{"compound": "Ga diffusing along the Σ7 (321) grain boundary with symmetric tilt about [-111] in face-centred cubic Al", "method": "DFT (PBEsol)", "remark": "the same calculation in r2SCAN missed its lab check", "segregation energy referenced to the solute's lowest-energy site in bulk Al (negative values favor segregation) [eV]": -0.21}